First-principles data

crystal; space group; case; method; remark; formation energy [eV]
WTaN2; Pmm2; neutral H in an interstitial position (H_{i}), vs. pure elements, 32 atoms/cell; PBEsol; -; 1.7
Al5Ni3; C2/m; neutral Al vacancy (VAl) (next to 7 Al and 5 Ni), 32-site supercell, μ_Al at the Al-rich limit; PET-OMAD-S (machine-learned potential); -; 1.4
InAgLi2; F-43m; neutral Ag antisite on the Li site (AgLi) (next to 4 Ag and 4 Li), vs. pure elements, 32 atoms/cell; r2SCAN; -; 0.5
LaAl2Ge2; P-3m1; neutral La vacancy, under -1.5% of biaxial strain in the (0001) plane, 45-atom cell, from the pure elements; r2SCAN; -; 2.7
MgH4O2Cl2; C2/m; neutral Li interstitial, 36-atom cell, from the pure elements; r2SCAN; doubtful: it includes the strain energy of another functional's geometry; 1.3
CsH2PO4; P21/m; neutral H vacancy (1-fold site), 32-atom cell, from the pure elements; MS2; doubtful: it includes the strain energy of another functional's geometry; 2.3
ordered WSe1.75Te0.25; P3m1; neutral W vacancy (VW) (site 3 of 4), vs. pure elements, 36 atoms/cell; PET-OMat-S (machine-learned potential); doubtful: it includes the strain energy of another functional's geometry; 2.5
AgP2; P21/c; neutral P interstitial, 24-atom cell, P-rich; PBE+D3; doubtful: it includes the strain energy of another functional's geometry; 2.4
SnSi11; P-4m2; neutral Sn antisite on the Si site (SnSi) (site 1 of 6), 24-site supercell, μ_Sn at the Sn-rich limit; PW91; doubtful: it includes the strain energy of another functional's geometry; 0.9
GeSi4C4Sn; Cm; neutral Si vacancy (site 3 of 4), 30-atom cell, from the pure elements; PBEsol; -; -1.2
Cr3Si; Pm-3n; neutral Si vacancy, 32-atom cell, Si-rich; LDA; doubtful: it includes the strain energy of another functional's geometry; 4.4
RbCsGeF6; F-43m; neutral Cs antisite on the Rb site (CsRb), vs. pure elements, 36 atoms/cell; PBEsol; doubtful: it includes the strain energy of another functional's geometry; -0.3